First-principles data

Calculations on ZrTiW2C3 (Cm, no. 8) with r2SCAN meta-GGA yield a Zr-site bond length averaged over the 5 nearest neighbours of 2.290 Å.